Calculated properties

In-Zn-O in the amorphous phase (In:Zn at. ratio 2:1), 13 O atoms (those within 4 Å of the defect) at an O vacancy holding one H (charge +1; as H on metal; the missing O was bonded to 4 In; nearest metals In at 1.9 Å, In at 2.4 Å, In at 2.4 Å, In at 2.8 Å and Zn at 3.5 Å) / r2SCAN (remark: not checked against measurements; a learned potential made the glass; without the cell's charged background, about 0.2 eV higher per unit of positive charge) / mean initial-state O 1s binding-energy shift (relative to the same atoms without the defect): 0.11 eV
bare Co(0001), surface Co atom (bonded to 9 Co, and to O of the adsorbate; 0.1 Å above the adsorbate-free surface's top heavy atom) beside intact adsorbed H2O2, coverage 1.19 per nm² / r2SCAN ΔSCF on r2SCAN+rVV10 geometries (remark: its calibration, in a metal, may not carry over; at best metastable, as a reacted form is lower; about the mean of a spin-split line) / core-level Co 2p3/2 binding energy (from the Fermi level, calibrated to one measured line): 778.33 eV
bilayer CaCl2 in the CdI2 structure, parallel, AbC BcA stacked, sites labeled bottom to top, uppercase for anions and lowercase for cations / LDA (remark: not checked against measurements) / energy relative to AbC AbC stacking: -14.96 meV per unit cell / interlayer spacing between the facing atomic planes: 2.731 Å / interlayer shear mode of rigid layers: 26.9 cm-1 / interlayer breathing mode of rigid layers: 43.3 cm-1
amorphous Ga-Zn oxide (Ga:Zn = 1:5), Zn atom (bonded to 3 O; 3.52 Å from the defect) at an O vacancy holding two H (charge +2; as one H on metal and a hydroxyl; the missing O was bonded to 4 Zn; nearest metals Zn at 1.9 Å, Zn at 1.9 Å, Zn at 2.3 Å, Zn at 2.9 Å and Zn at 3.1 Å) / LAK on r2SCAN geometries (remark: such values missed their lab check; a learned potential made the glass) / quadrupole coupling C_Q of ⁶⁷Zn: 53.1 MHz
initially bare anatase TiO2(001), after replacing 5.5 O per nm² by 2 Cl each, reaction O(surface) + 2 HCl(g) → 2 Cl(surface) + H2O(g), 1.28 nm² cell / RPBE//r2SCAN+rVV10 (remark: not checked against measurements; a rebuilt layer, which a real surface needn't reach; the starting surface has a lower form) / mean reaction energy (from zero up to this coverage): -0.78 eV / mean reaction energy (from 3.1 per nm² up to this coverage): -0.21 eV
gas-phase dissociative electron attachment e⁻ + SbMe2(tBu) → SbMe(tBu)⁻ + CH3 / PBE0-D3(BJ)//ωB97X-D3(BJ) (remark: not checked against measurements) / thermochemical threshold energy at 0 K: 1.53 eV
bare Rh(111), band of the rock of CH3 bonded to Al (mixed with the Al-C stretch of CH3 bonded to Al; 2 modes per cell) at the reacting site after the step AlMe3 → AlMe2* + Me*, 1.0 nm² cell / r2SCAN+rVV10 (remark: not checked against measurements; the product may have lower forms) / infrared intensity (per cell, field normal to the surface): 1.2 km/mol
cubic BAs [F-43m], Sn on the B site, most stable configuration of each charge state / DD-r2SCAN (remark: not checked against measurements) / transition level above valence band (+1/0): 1.84 eV / pressure coefficient of the transition level's height above the valence band (+1/0): -6 meV/GPa / pressure coefficient of the transition level's depth below the conduction band (+1/0): -1 meV/GPa
Al replacing Hf in amorphous HfO2 between ruthenium (0001) electrodes, distance to the outermost electrode plane 5.5 Å, interface 1, in am-HfO2, coordination 8 O, sheet density 10.5×10¹³ cm⁻² / LAK (remark: one site in one model; includes a wider rearrangement of the stack; far spins add noise; not checked against measurements) / formation energy at the electrode's Fermi level (against fcc Al and hcp Hf): 1.72 eV
ceria (CeO2), Sr on the Ce site / r2SCAN with HSE06 band edges (remark: a further charge may be stable) / lowest stable charge: -2 e
MgZnO2 [Pmc2_1], interstitial H atom, atomically ordered alloy, each species in equilibrium with its pure elemental phase / HSE06 (remark: a lower state may be missing; not checked against measurements) / formation energy with Fermi level in mid gap: -0.21 eV / most stable charge with Fermi level in mid gap: 1 e / formation energy with Fermi level at valence band top (charge +1): -2.14 eV
gaseous NbF5(thf), name: pentafluoro(tetrahydrofuran)niobium / binary-encounter-Bethe (BEB) theory on G0W0 levels//ωB97X-D3(BJ) (remark: not checked against measurements) / total electron-impact ionization cross section at 12 eV: 0.0216 Å² / total electron-impact ionization cross section at 15 eV: 0.675 Å² / total electron-impact ionization cross section at 20 eV: 4.43 Å² / total electron-impact ionization cross section at 30 eV: 11.3 Å² / total electron-impact ionization cross section at 50 eV: 18.1 Å² / total electron-impact ionization cross section at 70 eV: 20.6 Å²